Simulation summary

With PET-MAD-S 1.6 (machine-learned potential), we obtain for ordered GaP0.2As0.8 (I-4m2, no. 119) (-0.8% biaxial strain parallel to (001)) a lowest zone-center optical phonon frequency (negative if imaginary) of 62.49 cm⁻¹. With r2SCAN, we obtain for LaY3Pd4O10 (Pm, no. 6) a total (electronic + ionic) dielectric constant of 18. With r2SCAN, we obtain for HgZn5Se6 (P3m1, no. 156) a heat of formation of -0.7 eV/atom. With PBEsol, we obtain for La2FeZnO6 (R-3, no. 148) a V/N of 11 Å3/atom. Calculations on Hf3TeSe (Cmcm, no. 63) with LDA (VWN) yield a calculated E_gap of 0.0 eV. Calculations on rhombohedral lanthanum gallium oxide (R-3c, no. 167) (uniaxial strain ε = +1.2% along [1-100]) with PBEsol yield an energy relative to the unstrained structure of 1.139 meV per atom and a longitudinal stress in uniaxial tension (+) or compression (−) of 2.633 GPa. Calculations on HfRuIrAl (F-43m) with HSE06 yield a V/N of 15 Å3/atom. Calculations on BaYAgSe3 (Cmcm, no. 63) with PET-OMAD-S (machine-learned potential) (remark: without LO-TO splitting) yield a highest Γ-point phonon frequency of 190 cm⁻¹. With DD-PBE0, we obtain for ScZnInO4 (Imma, no. 74) a calculated E_gap of 4.7 eV. Calculations on KNaYScSe4 (P2/m, no. 10) with PBEsol yield a lowest zone-center optical phonon frequency (negative if imaginary) of 73.25 cm⁻¹, an average high-frequency dielectric constant of 6.451 and a n∞ (orientational average) of 2.540. With PBEsol, we obtain for Ba3SiS5 (I4/mcm, no. 140) an electron effective mass of 1.29 m_0. Calculations on Si3MoRu2 (P4/mmm, no. 123) with rVV10 yield an average DOS within approximately ±0.4 eV of the Fermi level of 0.502 states/eV per atom. Calculations on InAl3Sb2As2 (Amm2) with r2SCAN (remark: without LO-TO splitting) yield a highest Γ-point phonon frequency of 345 cm⁻¹. Calculations on PbSi3CGe3 (R3m, no. 160) with r2SCAN-L (remark: doubtful: it includes the strain energy of another functional's geometry) yield a heat of formation of 0.3 eV/atom. Calculations on AlBNP (Pmm2, no. 25) with PET-MAD-S 1.6 (machine-learned potential) (remark: doubtful: it relaxed to a cell whose proportions differ from the given one's by over 8%) yield a V/N of 11 Å3/atom. Calculations on tetraarsenic triselenide (As4Se3) (R-3m, no. 166) (pressurized to 1.5 GPa) with vdW-DF-cx yield a V/N of 23 Å3/atom.